Simulation summary

According to r2SCAN meta-GGA, (111) cleavage with In replacing Si atoms at the fracture plane in silicon in Fd-3m (indium sheet concentration 1.95/nm², equivalent to 1 in every 4 primitive planar cells, neutral supercell, split at an interlayer distance of 2.36 Å) (remark: not checked against measurements; may depend on the slab's thickness; less certain, as the guest may lift the face's reconstruction) has a change in relaxed work of separation per In atom (bulk-to-surface segregation energy, negative if embrittling) of -1.59 eV, a relative shift of the relaxed separation work from the pure-crystal value of -16.4 % and a relaxed work of separation W_sep (both surfaces combined) of 2.53 J m⁻².

At the ωB97X-D3(BJ) level, gaseous Mo(NMe2)3⁺ (triplet, cation of: tris(dimethylamido)molybdenum) (remark: a ground state's spin is unsure) shows a shortest center-to-ligand Mo-N distance of 1.878 Å, a max. central atom-ligand distance d(Mo-N) of 1.888 Å, a minimum N-Mo-N angle of 112 deg and a largest N–Mo–N bond angle of 116 deg.